Simulation summary

- bare (110)-oriented tungsten surface, surface W atom (bonded to 10 W, and to O of the adsorbate; 0.3 Å above the adsorbate-free surface's top heavy atom) beside intact adsorbed O2, areal coverage of 0.88 per square nanometer: r2SCAN+rVV10 (remark: at best metastable, as a reacted form is lower) minimum bond distance r_min(W–W) 2.77 Å, longest W–W bond length 3.26 Å, surface–adsorbate W–O bond length 1.82 Å